Calculated properties

Tl5F3Br2 (C2/m) | DFT (LDA) | calculated band-gap energy 2.00 eV
HfMoAs (P-62m) | DFT-PBEsol | V/N 16.5 Å³/atom
Nb2WCo9 (R3m) | r2SCAN+rVV10 | density of states N(E) averaged over approximately E_F ± 0.4 eV 0.819 states/eV per atom
Sc3RhNi2Sn3 (P-62m), (10-10) slab, 18.8 Å film | r2SCAN+rVV10 | density of states N(E) averaged over approximately E_F ± 0.2 eV 0.476 states/eV per atom
RuRhCoAl (P3m1), (11-20) slab, 5.4 Å film | DFT-HSE06 (remark: doubtful: it includes the strain energy of another functional's geometry) | surface energy σ 2.08 J/m²
LaY4Al5 (P4/mmm) | DFT (LDA) | density of states N(E) averaged over approximately E_F ± 0.4 eV 0.478 states/eV per atom
InAsS4 (I-4), Cd substituting for In, 1 in 5 | DFT-HSE06 (remark: doubtful: the cells may be in different spin or electronic states, so their differences needn't come from the stated change) | calculated largest E_g near the Fermi energy 2.807 eV | calculated E_LUMO − E_HOMO 0.177 eV | net spin magnetic moment per cell 0.999 μ_B | max. atomic spin moment m_s 0.101 μ_B
Ag6Cu (R-3) | HSE12 | calculated band-gap energy 0.00 eV